Computed values

| Crystal | Symmetry | System | Functional | Shortest Zr–Zr distance [Å] | Closest Zr···Al contact [Å] | Shortest Al–Al distance [Å] |
|---|---|---|---|---|---|---|
| ZrAl$_{3}$ | Pm$\bar{3}$m | anti-site disordering, LRO parameter 0.74, ordered = 1, random = 0 | GGA-PBEsol | 2.76 | 2.75 | 2.71 |